| Compound | Symmetry | Case | Method | Remark | Added thermal resistivity at 300 K [m K/kW] |
|---|---|---|---|---|---|
| beta-Si3N4 | P6_3/m | magnesium-for-silicon substitution, charge state -2, free-carrier scattering neglected, defect concentration 1 × 10²⁰ cm⁻³, directionally averaged | r²SCAN + T-matrix and Boltzmann transport | this method missed its lab check on dopants that give free carriers; the defect's scattering is probably a little low; this method makes the pure crystal's conductivity far too high | 4.4 |